Within TASK, interstitial H near the interface of Al2O3 on As-terminated In0.5Ga0.5As(001) (5.0 Å into the amorphous Al2O3 from interface 1, the upper As-terminated (001) face of In0.5Ga0.5As against Al2O3, bonded to 1 O at charge +1, bonded to 2 Al at charge -1) (remark: one site in one model; one charge is only metastable; its depth differs with its charge; the same calculation in HSE06 missed its lab check) is found to have a defect transition level (+1/-1) above E_V of In0.5Ga0.5As of -0.56 eV.